| compound | space group | system | theory | energy relative to the unstrained cell [meV/atom] | mean in-plane stress, positive in tension [GPa] |
|---|---|---|---|---|---|
| Cd8Se5Te3 | P3m1, #156 | biaxial ε_∥ = -1%, (0001) plane | Stillinger-Weber (force field) | 1.823 | -0.971 |